First-principles data

1. Hf0.5Zr0.5O2 with the monoclinic P21/c structure, Ba acceptors on 6.25% of the cation sublattice, O-site vacancies (3.12%) providing charge compensation, zero stress, one Hf15Zr15Ba2O62 special quasirandom structure (SQS): DFT-LDA (remark: not checked against measurements) shortest pseudocubic lattice parameter 5.050 Å, intermediate axis length of the pseudocubic unit cell 5.220 Å, longest pseudocubic lattice parameter 5.234 Å
2. ferroelectric orthorhombic ZrO2, substitutional vanadium on the Zr site: DD-RSH-CAM (remark: less sure for a partly filled d or f shell; this method missed its lab check) ε(0/+) − Ev 1.98 eV, Ec − ε(0/+) 4.49 eV, ε(-/0) − Ev 2.71 eV, Ec − ε(-/0) 3.76 eV, ε(2-/-) − Ev 4.93 eV, Ec − ε(2-/-) 1.54 eV